{"compound": "ordered W₀.₅Mo₀.₅S₂", "system": "isolated sheet, +2% in-plane uniaxial strain perpendicular to the shortest lattice vector", "method": "DFT-PBEsol", "in-plane transverse strain [%]": -0.406}
{"compound": "SnVSe₄", "system": "isolated sheet, -1% in-plane uniaxial strain perpendicular to the shortest lattice vector", "method": "DFT-PBEsol", "in-plane transverse strain [%]": 0.242}
{"compound": "MoW3Se6Te2", "system": "sheet, +2% uniaxial strain in its plane, at right angles to a shortest lattice vector", "method": "DFT-PBEsol", "in-plane transverse strain [%]": -0.324}
{"compound": "As₂S₃", "system": "isolated sheet, -1% in-plane uniaxial strain perpendicular to the shortest lattice vector", "method": "DFT-PBEsol", "in-plane transverse strain [%]": 0.389}
{"compound": "ordered Ge₀.₅Sn₀.₅SSe", "system": "isolated sheet, uniaxial ε = -1.2% along the shortest lattice translation", "method": "DFT (r2SCAN)", "in-plane transverse strain [%]": 0.324}
{"compound": "ordered W₀.₅Mo₀.₅Se₂", "system": "isolated sheet, +1.5% in-plane uniaxial strain perpendicular to the shortest lattice vector", "method": "DFT-PBEsol", "in-plane transverse strain [%]": -0.272}
{"compound": "MgSn2O3", "system": "sheet, +2% uniaxial strain along a shortest lattice vector", "method": "DFT (LDA)", "in-plane transverse strain [%]": 0.013}
{"compound": "Mo2SeS3", "system": "sheet, -2.4% uniaxial strain along a shortest lattice vector", "method": "DFT-PBEsol", "in-plane transverse strain [%]": 0.523}